rev-vdW-DF2 predicts that pyridine adsorbed on Pt(111), with a quarter layer of O in fcc hollows (2×2) (coverage 0.94 per nm², intact) (remark: at best metastable, as a reacted form is lower in r2SCAN+rVV10) has a shortest N-Pt bond length between adsorbate and surface of 2.13 Å. DFT-r2SCAN predicts that polar orthorhombic (Pca21) ZrO2 with Er on 6.25% of the cation sites and compensating vacancies on 1.56% of the O sites ((001) film at -2% biaxial strain, one quasi-random Zr30Er2O63 cell, lowest unconstrained path found for polarization reversal in 32 formula units) (remark: not checked against measurements) has a polarization switching barrier of 26.0 meV per formula unit. r²SCAN ΔSCF predicts that the H_i-Sc_Hf complex in ordered Hf0.5Zr0.5O2 in #7 (polar orthorhombic phase, Hf and Zr in alternate (001) planes, charge -2, atom: Hf with 1 H at 2.00 Å and 7 O at 2.07 to 2.43 Å, 2.0 Å from the defect) (remark: such values missed their lab check, which had only other elements; the frozen core may make Hf's shifts 10 to 20% too large) has a Hf 4f XPS chemical shift relative to the defect-free host of -0.43 eV, an initial-state Hf 4f binding-energy shift with respect to the pristine crystal of -0.28 eV and a final-state contribution to the Hf 4f core-level shift relative to the perfect crystal of -0.15 eV. r²SCAN on r²SCAN+rVV10 geometries gives a Si atom (bonded to 2 F, and to O of the surface) of intact adsorbed SiF2 on (0001) surface of α-quartz (SiO2) with 9.7 geminal silanol groups per nm² (coverage 0.70 per nm²) an initial-state Bader charge of Si (no core hole) of 1.73 e, a net Bader charge of the core-ionized silicon atom, core-hole charge included of 2.16 e and a gain in QTAIM electron population of the adsorbate due to the core hole (exaggerates the charge transfer) of 0.26. RPBE//r²SCAN+rVV10 predicts that the etch step H(g) → H (on the site's own Si), with the surface's N-Si parted (the first reaction of H• near the Si-N back bond (to *NH) of (*N)2(*NH)SiF) on β-Si3N4(0001) with 6.0 F and 6.0 NH per nm² (1.50 nm² cell) (remark: not checked against measurements) has a reactant adsorption energy (negative if bound) of 0.13 eV and a reaction energy from separated reactants to product of 1.00 eV. DFT-HSE06 gives Mg on In's site next to a vacancy of P in zinc-blende InP in F-43m (charge +1, spin 1/2, about C3v symmetry, nucleus: In with 4 P at 2.55 to 2.59 Å, 4.03 Å from the atom with the most spin, mean of 3 alike) (remark: this charge is never the stable one; the isotropic part lacks core polarization) an A_iso(¹¹⁵In) of 30.1 MHz and a ¹¹⁵In dipolar hyperfine coupling T (A∥ = A_iso + 2T) of 2.83 MHz. r²SCAN-D4//ωB97X-D3(BJ) gives the gas-phase protolysis Ru(EtCp)(dmpd) + HI → Ru(dmpd)I + EtCpH (EtCpH: 1-ethylcyclopentadiene, dmpd: 2,4-dimethylpentadienyl) (remark: the same calculation in ωB97M-V missed its lab check on transition metals' reaction enthalpies) an enthalpy of reaction at 298 K of 114.0 kJ mol⁻¹. r²SCAN with half a core hole predicts that an O atom (neighbours In at 2.03 Å (which has 4 O), In at 2.11 Å (5 O), In at 2.13 Å (6 O); 3.08 Å from the defect) at an O vacancy (charge +2; the missing O was bonded to 2 In and 1 Ga; nearest metals Ga at 2.0 Å, In at 2.5 Å, In at 3.0 Å, In at 3.2 Å and Ga at 3.4 Å) in amorphous indium gallium oxide with an atomic In:Ga ratio of 3:1 (1 eV broadening, energy scale calibrated to ZnO's measured peak) (remark: not checked against measurements; a learned potential made the glass; includes a lasting rearrangement of the glass) has an absolute height of the 1st of 4 peaks in the oxygen K-edge absorption spectrum of 0.79 Mb, a σ_abs at O K-edge peak 2 of 4 of 0.96 Mb, a σ_peak (O K-edge XAS, peak 3 of 4) of 0.92 Mb and an O K-edge absorption cross section at the 4th of 4 peaks of 0.44 Mb. rev-vdW-DF2 predicts that Ti(CH3CH(CH3)O)4 adsorbed on Si-terminated C54-TiSi2(111) precovered with 2.8 CH3CH(CH3)O per nm² (1.82 nm² cell) (remark: this method missed its lab check on clean surfaces; the surface itself rearranges; the search may have missed a lower arrangement of the layer) has an adsorption energy E_ads (negative = bound) of -0.98 eV. DFT-r2SCAN predicts that the P_Si-B_Si complex in 4H-SiC in #186 (4H polytype, charge 0, Cs symmetry, atom: the defect's P, with 4 C as neighbours) (remark: the defect has a further local mode, which wasn't calculated) has an Einstein wavenumber ν̃_E in the stiffest direction with the remaining atoms held fixed of 518 1/cm, an Einstein wavenumber along the intermediate principal axis (all other atoms fixed) of 515 1/cm and an Einstein-oscillator wavenumber ν̃_E for one atom vibrating along its axis of smallest force constant in an otherwise rigid lattice of 493 1/cm. harmonic transition-state theory on r²SCAN+rVV10//rev-vdW-DF2 predicts that the reaction RhCp(CO)2* → RhCp(CO)* + CO* on Rh(111) precovered with 7.6 CO per nm² (1.57 nm² cell) (remark: the same calculation in rev-vdW-DF2 missed its lab check on clean surfaces' barriers; the slab's lower magnetic state isn't used; may be too fast, as any rise to the separated fragments isn't counted) has a log10 of the forward rate constant in s⁻¹ at 200 °C of 12.5, a log10 of the forward rate constant in s⁻¹ at 300 °C of 12.5, a log10 of the forward rate constant in s⁻¹ at 400 °C of 12.6 and a log10 of the reactive sticking coefficient at 300 °C, neglecting site blocking by the layer of 0.0. DFT (LDA) predicts that w-GaN with Ca at 18.8% of the metal sites and charge-balancing vacancies at 6.25% of the N sites (stress-free, one quasi-random Ga39Ca9N45 cell, single domain) (remark: not checked against measurements; the gap is narrow, which makes responses unsure) has an elastic stiffness coefficient c11 (Voigt notation) of 236 GPa, an elastic stiffness coefficient c12 (Voigt notation) of 107 GPa, an elastic stiffness coefficient c13 (Voigt notation) of 87 GPa, an elastic stiffness coefficient c33 (Voigt notation) of 240 GPa and an elastic stiffness coefficient c44 (Voigt notation) of 63 GPa. DFT-r2SCAN predicts that Ir migration by the vacancy mechanism in W2C in P-31m (on W's site, paired with a vacancy of W, rich limits set by the pure elements or spontaneous vacancies, ignoring other compounds) (remark: this method missed its lab check; diffusion in real samples may be far faster) has a Q with thermal equilibrium vacancies (W-rich limit) of 3.92 eV and a Q with thermal equilibrium vacancies (C-rich limit) of 3.88 eV. DFT-HSE06 predicts that an O atom (bonded to 2 Si at 1.67 Å with an angle of 164°; 2.7 Å from the defect's centre; 2.8 Å into the amorphous SiO2 from the Si/SiO2 interface at the channel's lower face) at interstitial H (charge +1; 2.8 Å into the amorphous SiO2 from the SiO2/Hf0.5Zr0.5O2 interface nearest the channel's lower face) in a stack of film of Hf0.5Zr0.5O2 on SiO2-covered Si(001) (remark: one small model of the interface) has an IAO-derived net atomic charge q(O) in the ground state of -0.90 e. r²SCAN-D4/SMD//B3LYP-D4 gives the aqueous cleavage of the Si-C bond of SiF3-CH2SiH3 (a cluster model of SiC or SiCO) by F⁻ with NH4⁺ (3 further explicit waters, etchant at 1 mol/L, its parts already together, an alternative to the lowest path found, associative path) (remark: this method missed its lab check; rough, as a constrained structure stands in for a saddle) an overall free-energy barrier ΔG‡ (25 °C, largest climb from the reactants or any earlier minimum) of 124.4 kJ mol⁻¹. rev-vdW-DF2 gives an ordered monolayer of the sulfonic acid C4H10O3S (R-SO3H → RSO3* + H*, R = butyl, H* on a surface anion) on clean (110) facet of RuO2 (3.4 molecules per nm², 2 per cell) (remark: not checked against measurements; r2SCAN+rVV10's magnetism here may be an artefact) a work function of the bare surface of 5.68 eV. DFT-r2SCAN gives the point defect C_B in Al7BN8 in #8 (an ordered alloy) a carbon Bader net charge at a total defect charge of -2 of -0.12 e. optB88-vdW//rev-vdW-DF2 gives HCOOH* dissociation into COOH* + H* on the Ir(111) surface at an acac coverage of 1.9 nm⁻² (1.61 nm² cell, acac: acetylacetonate) (remark: the same calculation in rev-vdW-DF2 missed its lab check on clean surfaces' barriers; the clean surface's cell may differ in width) a change in apparent activation energy relative to the clean surface, both measured from the gas phase of -0.21 eV. DFT-r2SCAN gives the vanadium interstitial neighboring a substitutional Au dopant in Si-I (net spin 1 μB at charge +1 and 2 μB at charge 0) (remark: may be a broken-symmetry spin state; such values missed their lab check) a Franck–Condon energy EFC in final charge state +1, from the ground-state geometry of initial charge state 0 of 0.03 eV, a Huang–Rhys factor S for relaxation in charge state +1 from the geometry of charge state 0 of 1.4, an effective harmonic phonon energy of the q = +1 potential energy curve in the +1/0 configuration coordinate diagram of 18 meV, a Franck–Condon energy EFC in final charge state 0, from the ground-state geometry of initial charge state +1 of 0.03 eV, a Huang–Rhys factor S for relaxation in charge state 0 from the geometry of charge state +1 of 1.7 and an effective harmonic phonon energy of the q = 0 potential energy curve in the +1/0 configuration coordinate diagram of 18 meV. RPBE//rev-vdW-DF2 gives the reaction Si2H6* → SiH3SiH2* + H* on Si-terminated CoSi2(111) precovered with 0.7 iPr-dad per nm² (1.49 nm² cell, iPr-dad: 1,4-diisopropyl-1,4-diazabutadiene) (remark: not checked against measurements) a ΔE_rxn (species adsorbed separately) of -0.86 eV. DFT-PBEsol predicts that diffusion of the interstitial F along the coincidence interface of Si-terminated CoSi2(111) with β-Si3N4(0001) (matched at 4:1 surface cells, rotated by 0°, Si3N4 strained by -1.2% and -1.2%) (remark: the same calculation in r2SCAN missed its lab check; an idealized interface; some host atoms leave their sites in the lowest form; depends on the coverage, as the cell is narrow) has a migration barrier along the easiest direction, referenced to bulk of -0.19 eV and a migration barrier in the easiest direction minus the bulk's, plus the segregation energy of -1.88 eV. HSE06 on r²SCAN geometries gives an O atom (of a hydroxyl; neighbours Zn at 2.04 Å (which has 5 O), Zn at 2.15 Å (3 O), In at 2.51 Å (6 O); H at 0.993 Å; 0.99 Å from the defect) at interstitial H (charge -1; as a hydroxyl; nearest metals Zn at 2.2 Å, Zn at 2.4 Å, Zn at 2.5 Å, In at 3.0 Å and In at 3.1 Å) in amorphous In-Ga-Zn oxide (In:Ga:Zn = 3:2:1) (remark: such values missed their lab check; a learned potential made the glass; the structure isn't a minimum in HSE06; it may ionize in a larger cell; metals trap two of the electrons, and in HSE06 such forms are almost never as stable as charge +1) a NQCC C_Q for ¹⁷O of -4.52 MHz and a quadrupolar asymmetry parameter ηQ of 0.51. HSE06 ΔSCF on r²SCAN+rVV10 geometries gives an F atom (bonded to 2 Hf of the surface) of reacted NF3 (split into NO (with O from the slab, with no bond to the surface) and 3 × F (on Hf)) on fluorinated monoclinic HfO2(001) surface with 7.6 bridging F atoms per nm² (coverage 0.95 per nm²) (remark: its lab check passed, but had no case like this; one of several forms of this termination; the surface is metastable, as it has a lower form; other products may be lower) a F 1s binding energy (referenced to the vacuum level of the adsorbate-free surface, calibrated to one measured line) of 692.02 eV. DFT-r2SCAN gives a Ga atom (bonded to 4 O at 1.81 to 1.87 Å) (the 3rd highest in coupling of 3 such) in amorphous gallium zinc oxide with an atomic Ga:Zn ratio of 5:1 (defect-free, quenched sample 5) (remark: such values missed their lab check; a learned potential made the glass) a ⁷¹Ga C_Q of -15.5 MHz and a quadrupolar asymmetry parameter ηQ of 0.61. harmonic transition-state theory on RPBE//rev-vdW-DF2 gives Si2Cl6(a) → SiCl2SiCl3(a) + Cl(a) on Si-terminated Mo3Si(110) predosed to a coverage of 14.8 F atoms/nm² (1.35 nm² cell) (remark: the layer has a lower arrangement that the search missed; the surface itself rearranges; counts from the reactant's rearranged layer; the top may be too high, as its layer is in a higher form than the reactant's; may include a further rebuilding of the surface; a lower path may have been missed; may be too fast, as any rise to the separated fragments isn't counted) a log10 of the reactive sticking coefficient at 300 °C, neglecting site blocking by the layer of -43.7. DFT-r2SCAN predicts that BeSe in #216 (in tension along [100], other stresses relaxed) has a transverse strain ε⊥ orthogonal to [010] and the load under an applied tensile strain of 15% of -2.9 %, a transverse strain ε⊥ orthogonal to [010] and the load under an applied tensile strain of 17.5% of -3.2 %, a transverse strain ε⊥ orthogonal to [010] and the load under an applied tensile strain of 20% of -3.4 %, a transverse strain ε⊥ orthogonal to [010] and the load under an applied tensile strain of 22.5% of -3.6 %, a transverse strain ε⊥ orthogonal to [010] and the load under an applied tensile strain of 25% of -3.7 % and a transverse strain ε⊥ orthogonal to [010] and the load under an applied tensile strain of 27.5% of -3.8 %. DFT-PBEsol gives interstitial Mn diffusion in m-ZrO2 (path: the lowest for long-range travel along one line, charge +2) (remark: a change of spin could lower the barrier; a rival form or path lies close; the supercell may bias an open shell's anisotropy; not checked against measurements) a minimum eigenvalue of ΔPij = Pij(saddle) − ⟨Pij(ground state)⟩, averaged over orientations, P being the elastic dipole tensor (positive for expansion) of 1.8 eV, an intermediate principal value of the saddle-point elastic dipole tensor relative to the orientation-averaged ground state (positive = expansive) of 3.9 eV and a highest principal value of the activation elastic dipole tensor (saddle point minus orientation-averaged ground state, positive for expansion) of 11.2 eV. RPBE gives a lone Y adatom on TiN(111) with O filling all the sites that the next N layer would occupy (remark: the same calculation in r2SCAN+rVV10 missed its lab check on metal adatoms; an idealized termination) an adatom binding energy relative to the free atom (negative = bound) of -5.627 eV. DFT-HSE06 gives the N_Ge-Al_Ge complex in diamond-cubic Ge (at the measured lattice, charge -1, spin 1/2, about Cs symmetry, nucleus: Ge with 4 Ge at 2.44 to 2.45 Å, 2.45 Å from the atom with the most spin, mean of 2 alike) (remark: this charge is never the stable one) a spin density integrated over the atom's Voronoi cell of 0.047 electrons, a s-orbital spin population in the atom's PAW sphere of 0.002 electrons, a p-orbital spin population in the atom's PAW sphere of 0.014 electrons and a Nd↑ − Nd↓ in the atom's PAW sphere of 0.004 electrons. DFT-HSE06 predicts that an As• site back-bonded to two Ga and one As, near the interface of Al2O3 grown on As-terminated GaAs(001) (1.6 Å into the GaAs from interface 2, the lower As-terminated (001) face of GaAs against Al2O3, total charge 0, reaction: As-H + H′2 → As-H′ + HH′) (remark: one path at one site in one model; an end point may not be fully relaxed; the path dips below its start; the path dips below its end; not checked against measurements) has a reaction energy (negative = exothermic) of 0.00 eV. DD-PBE0 on HSE06 geometries gives Cr on Ti's site in anatase TiO2 in I41/amd (charge 0, spin 1, about C2v symmetry, nucleus: Ti with 6 O at 1.86 to 2.04 Å, 3.02 Å from the atom with the most spin, mean of 2 alike) (remark: not checked against measurements) a ⁴⁷Ti quadrupolar coupling constant of 10.2 MHz. DFT-r2SCAN gives a vacancy of B in h-BN in P63/mmc (net spin 1 μB at charge 0 and 2 μB at charge -1) (remark: may be a broken-symmetry spin state; such energies were too low in their lab check) a vertical photoluminescence energy for electron capture at charge 0 of 3.34 eV, a vertical photoionization energy for electron emission from charge state -1 of 4.12 eV, a photon energy of vertical emission on hole capture at charge -1, if radiative of 0.66 eV and an E_opt (vertical), hole photoionization to the valence band from charge 0 of 1.45 eV.